Simulation summary

rVV10 predicts that Cd2AsI [R3m] (remark: doubtful: it includes the strain energy of another functional's geometry) has an E<sub>form</sub> of -0.4 eV atom⁻¹.
PBEsol gives CsNaClI [#123] a V/N of 43 Å^3/atom.
PBEsol gives CdTiN2 [R-3m] (-0.8% biaxial strain in the (0001) plane) an out-of-plane strain normal to (0001) of 0.590 %.
PET-OMAD-S (machine-learned potential) gives Sb2Se [I41/amd] (remark: without LO-TO splitting) a top zone-centre optical mode of 167 cm^-1.